Compound & Symmetry & Theory & Minimum directional electron effective mass [mₑ] & Largest principal value of the conduction-band effective mass tensor [mₑ] & CB to CB+1 separation ΔE at the CBM k-point [eV] & Minimum energy separation to the next conduction band for states near the CBM [eV] & Magnitude of the exchange splitting of the conduction band edge [eV] & Effective hole mass m$_{h}$* along the direction of smallest mass [mₑ] \\
\hline
ordered Mg$_{0.5}$Hg$_{0.5}$Se & I-42d, #122 & r2SCAN & 0.15 & 0.15 & 2.03 & 1.92 & 0.00 & 1.00 \\